Computed values

At the r2SCAN+rVV10 level, La2InSb [Cmcm] shows a plasma energy of 1.96 eV, a root mean square (RMS) electron velocity on the Fermi surface of 3.46 ×10⁵ m/s, a product of electrical resistivity ρ and carrier mean free path λ of 46.6 ×10⁻¹⁶ Ω m², a min. plasma freq. of 0.70 eV, a largest intraband plasma frequency of 2.37 eV and a resistivity × MFP along the best axis of 32.5 ×10⁻¹⁶ Ω m². According to r2SCAN+rVV10, Mg2In2Bi [P-1] has a plasma energy of 7.08 eV, a root mean square (RMS) electron velocity on the Fermi surface of 11.1 ×10⁵ m/s, a product of electrical resistivity ρ and carrier mean free path λ of 11.2 ×10⁻¹⁶ Ω m², a min. plasma freq. of 6.61 eV, a largest intraband plasma frequency of 7.77 eV and a resistivity × MFP along the best axis of 9.31 ×10⁻¹⁶ Ω m². According to r²SCAN, Ba2Au6ZnBi [C2/m] has a plasma energy of 3.38 eV, a root mean square (RMS) electron velocity on the Fermi surface of 5.97 ×10⁵ m/s, a product of electrical resistivity ρ and carrier mean free path λ of 28.4 ×10⁻¹⁶ Ω m², a min. plasma freq. of 2.01 eV, a largest intraband plasma frequency of 4.21 eV and a resistivity × MFP along the best axis of 19.3 ×10⁻¹⁶ Ω m². According to r²SCAN, Y3In5 [Cmmm] has a plasma energy of 3.81 eV, a root mean square (RMS) electron velocity on the Fermi surface of 5.70 ×10⁵ m/s, a product of electrical resistivity ρ and carrier mean free path λ of 21.4 ×10⁻¹⁶ Ω m², a min. plasma freq. of 3.72 eV, a largest intraband plasma frequency of 3.94 eV and a resistivity × MFP along the best axis of 18.7 ×10⁻¹⁶ Ω m². According to r²SCAN, YIrB4 [Pbam] has a plasma energy of 3.12 eV, a root mean square (RMS) electron velocity on the Fermi surface of 4.70 ×10⁵ m/s, a product of electrical resistivity ρ and carrier mean free path λ of 24.9 ×10⁻¹⁶ Ω m², a min. plasma freq. of 2.40 eV, a largest intraband plasma frequency of 3.45 eV and a resistivity × MFP along the best axis of 21.6 ×10⁻¹⁶ Ω m². At the r2SCAN+rVV10 level, Y3BiSe2 [P-3m1] shows a plasma energy of 3.55 eV, a root mean square (RMS) electron velocity on the Fermi surface of 5.49 ×10⁵ m/s, a product of electrical resistivity ρ and carrier mean free path λ of 23.1 ×10⁻¹⁶ Ω m², a min. plasma freq. of 2.83 eV, a largest intraband plasma frequency of 3.86 eV and a resistivity × MFP along the best axis of 19.6 ×10⁻¹⁶ Ω m². At the r²SCAN level, MoIr5 [Cmmm] shows a plasma energy of 6.03 eV, a root mean square (RMS) electron velocity on the Fermi surface of 5.49 ×10⁵ m/s, a product of electrical resistivity ρ and carrier mean free path λ of 8.15 ×10⁻¹⁶ Ω m², a min. plasma freq. of 4.85 eV, a largest intraband plasma frequency of 6.99 eV and a resistivity × MFP along the best axis of 6.41 ×10⁻¹⁶ Ω m². According to r²SCAN, fcc thorium has a plasma energy of 7.15 eV, a root mean square (RMS) electron velocity on the Fermi surface of 7.28 ×10⁵ m/s and a product of electrical resistivity ρ and carrier mean free path λ of 7.32 ×10⁻¹⁶ Ω m².